Within RPBE, HfAu₃ in Pmmn, #59 (with the a axis shorter than b) (remark: not checked against measurements) is found to have a Sharvin conductance per unit area through the (001) plane of 0.368 ×10¹⁵ S/m², a Sharvin conductance per unit area through the (100) plane of 0.479 ×10¹⁵ S/m², a Sharvin conductance per unit area through the (010) plane of 0.679 ×10¹⁵ S/m², a Sharvin conductance per unit area through the (110) plane of 0.541 ×10¹⁵ S/m², a Sharvin conductance per unit area through the (101) plane of 0.452 ×10¹⁵ S/m² and a Sharvin conductance per unit area through the (011) plane of 0.538 ×10¹⁵ S/m². Within LAK, ZrPtGa in P-62m, #189 (remark: not checked against measurements; the lattice has imaginary phonons at 295 K in one or more functionals) is found to have a Sharvin conductance per unit area through the (0001) plane of 0.528 ×10¹⁵ S/m², a Sharvin conductance per unit area through the (10-10) plane of 0.0605 ×10¹⁵ S/m², a Sharvin conductance per unit area through the (11-20) plane of 0.0599 ×10¹⁵ S/m², a Sharvin conductance per unit area through the (10-11) plane of 0.456 ×10¹⁵ S/m² and an orientation-averaged ballistic conductance per unit area of 0.269 ×10¹⁵ S/m².